Simulation summary

compound; case; functional; remark; result
a free-standing (100) film of 8 cation layers cut from polar orthorhombic (Pca21) Hf0.5Zr0.5O2; polar axis c, Hf and Zr in alternate planes, bare; HSE06 on r2SCAN+rVV10 geometries; "not checked against measurements; the k-mesh can miss a band edge"; "ionisation energy (polarization's positive face) 8.01 eV; ionisation energy (polarization's negative face) 8.31 eV; electron affinity (polarization's positive face) 3.11 eV; electron affinity (polarization's negative face) 3.41 eV; calculated band gap (counting any surface states) 4.90 eV"
free-standing ZrO2 slab (parent phase: monoclinic P21/c, orientation: (010), cation layers: 6); surface loading of 2 HCl for every 27 Å² of each face; one-shot HSE06 on r2SCAN+rVV10 orbitals and geometries; "not checked against measurements; sensitive to the arrangement of H; the k-mesh can miss a band edge"; "ionisation energy (mean of both faces) 8.58 eV; electron affinity (mean of both faces) 3.94 eV; calculated band gap (counting any surface states) 4.64 eV"
polar o-phase (Pca21) HfO2 (111) film with 5 layers of metal ions and vacuum on both sides; polar along c, each face carrying 3 HCl per 45 Å² surface cell; r2SCAN+rVV10; "not checked against measurements; sensitive to the arrangement of H; the k-mesh can miss a band edge"; "ionisation energy (polarization's positive face) 6.21 eV; ionisation energy (polarization's negative face) 7.90 eV; electron affinity (polarization's positive face) 3.37 eV; electron affinity (polarization's negative face) 5.06 eV; calculated band gap (counting any surface states) 2.84 eV"